Na2YInBr6 (space group R3) was studied in r²SCAN+rVV10, where its V/N equals 32.1 A^3/atom.

K<sub>2</sub>CePuO<sub>6</sub> (potassium cerium plutonium oxide) (space group Fm-3m) was studied in DFT-r2SCAN, where its NN Pu–O separation equals 2.06 angstrom, its NN Ce–O separation equals 2.23 angstrom and its NN K–O separation equals 3.04 angstrom.

Within DFT-r2SCAN, Ba<sub>2</sub>Pd<sub>3</sub>Si<sub>5</sub> (barium palladium silicide) (space group Ibam) is found to have a bare conduction-electron plasma energy E<sub>p</sub> of 3.06 eV, a smallest eigenvalue of the unscreened plasma frequency tensor of 2.90 eV, a position of the lowest plasmon resonance of 12.67 eV, a −ε<sub>1</sub>/ε<sub>2</sub> at 633 nm of 0.25, a percentage of solar radiation absorbed by an opaque slab of 43 % and a luminous transmittance T<sub>lum</sub> for a 10 nm thin film of 37 %.

intermetallic InGa<sub>4</sub>Al (space group C2/m) was studied in DFT-r2SCAN (remark: elastically unstable), where its elastic stiffness constant C<sub>44</sub> equals 6.7 GPa, its elastic stiffness constant C<sub>55</sub> equals 19.1 GPa, its elastic stiffness constant C<sub>66</sub> equals 12.4 GPa, its elastic stiffness constant C<sub>15</sub> equals -14.2 GPa, its elastic stiffness constant C<sub>25</sub> equals 4.6 GPa and its elastic stiffness constant C<sub>35</sub> equals -2.5 GPa.